Computed values

## monoclinic Bi₂Sn₅In₂ (space group C2/m), (100) facet
RPBE results
remark: relaxed again to an a axis 22% longer than its try's
ΔE_ads(CO) at the RPBE level: 0.00 eV
ΔE_ads(COOH) at the RPBE level: 0.45 eV
ΔE_CO* − ΔE_COOH* calculated with RPBE: -0.45 eV

## cubic MoTi₇N₈ (space group Fm3̄m), (100) facet
RPBE results
ΔE_ads(CO) at the RPBE level: -1.301 eV

## TiAuGa2 (space group P4/mmm), (111) surface, slab: large
RPBE results
ΔE_ads(CO) at the RPBE level: -1.231 eV

## 211 MAX phase AlZr₂C, (101̄0) facet
RPBE results
ΔE_ads(CO) at the RPBE level: -1.40 eV

## Y3Pd2Au3 (space group P4/mmm), (110) surface
RPBE results
ΔE_ads(CO) at the RPBE level: -1.01 eV

## rhombohedral Mo₆TlSe₈ (space group R3̄), (101̄1) facet
RPBE results
ΔE_ads(CO) at the RPBE level: -1.10 eV

## AlZr₂N MAX phase, (101̄0) facet
RPBE results
ΔE_ads(CO) at the RPBE level: -1.45 eV

## orthorhombic Ti₃CAs (space group Cmcm), (130) facet
RPBE results
ΔE_ads(CO) at the RPBE level: -1.824 eV

## hexagonal TlPt (space group P6₃/mmc), (101̄0) facet
RPBE results
remark: relaxed again to a volume 9% larger than its try's
ΔE_ads(CO) at the RPBE level: -1.26 eV
ΔE_ads(COOH) at the RPBE level: -0.19 eV
ΔE_CO* − ΔE_COOH* calculated with RPBE: -1.07 eV

## cubic ReW₂Ti (space group F4̄3m), (110) facet
RPBE results
ΔE_ads(CO) at the RPBE level: -2.18 eV

## tetragonal Ni₂CaGe₂ (space group I4/mmm), (103) facet
RPBE results
ΔE_ads(CO) at the RPBE level: -1.15 eV

## ScTi3N4 (space group Cmmm), (201) surface
RPBE results
ΔE_ads(CO) at the RPBE level: -0.361 eV